When SiMe3(NMe2) adsorbed on AlN(0001), with OH on three in four of the top Al atoms and H2O on the rest (coverage 1.00 per nm², intact) is calculated with RPBE-D3//r2SCAN+rVV10 (remark: not checked against measurements; the slab has an unscreened polarization field; the surface is metastable, as it has a lower form), the electronic adsorption energy ΔE_ads, exothermic negative is -0.65 eV. We ran HSE06-D3//r2SCAN+rVV10 on aniline adsorbed on α-cristobalite SiO2(101) with 4.9 OCH3 per nm² (coverage 0.61 per nm², intact) (remark: not checked against measurements; at best metastable, as a reacted form is lower in r2SCAN+rVV10) and found that its electronic adsorption energy ΔE_ads, exothermic negative is -0.66 eV.